Computed values

- Ti3GeN in Cmcm, neutral N interstitial, 30-atom cell, from the pure elements: optPBE-vdW (remark: doubtful: it includes the strain energy of another functional's geometry) defect formation energy 0.13 eV
- NaCuMnSe2 in Cm, no. 8, Br_Se defect (next to 1 Cu and 3 Mn), 1 out of 12: DFT-LDA calculated widest gap near the Fermi level 0.216 eV, calculated gap between filled and empty levels 0.216 eV
- NiAg4Al5 in Pm, no. 6, Si_Al defect (site 1 of 5), 1 out of 20: BEEF-vdW density of states within about 0.4 eV of the Fermi level 0.311 states/eV per atom
- LaScSe2 (11-20) in R-3m, no. 166, 7.9 Å thick film: DFT (r2SCAN) mean distance to the nearest neighbour 2.733 Å, distance between the film's outermost nuclei 6.273 Å, shortest distance between two atoms 2.563 Å
- Sr4Ag4Te3SBr4 in I4mm: DFT (r2SCAN) mean electron mass 0.25 electron masses
- Co2NiAg (110) in P4mm, no. 99, 3.7 Å thick film: EAM (force field) surface energy 1.58 J/m²
- WMo4Se10 in Cm, sheet, 1 layer: rVV10 electron affinity 4.00 eV
- BaIrPtGa2 in P4/nmm, (100) surface, 6.6 Å film: r²SCAN-L (remark: doubtful) density of states within about 0.2 eV of the Fermi level 0.458 states/eV per atom